Simulation summary

crystal, space group, functional, minimum first-shell coordination distance d_min of Lu [Å], largest Lu–ligand distance in the first coordination shell [Å]
As2Au3Lu, C2/m, GGA-PBEsol, 2.817, 3.468